compound; case; theory; remark; barrier height from the separately adsorbed reactants [eV]
reaction Ir(cod)(Cp)* + O* → Ir(Cp)* + cyclo[CH(O)CH2CH2CHCHCH2CH2CH]* on Ir(211); cod: 1,5-cyclooctadiene; rev-vdW-DF2; "this method missed its lab check; an adsorbate's ring lies on the surface, and has nearly left its metal; the saddle is only one stage's, and another may be higher; the barrier may be far too high, as the path may not begin at the reactant's lowest pose; DFT didn't follow the whole path"; 3.38